{"formula": "GaAg4Sr", "sg": "No. 65", "xc": "r²SCAN", "worst-axis ρ_0λ [×10⁻¹⁶ Ω m²]": 20.0}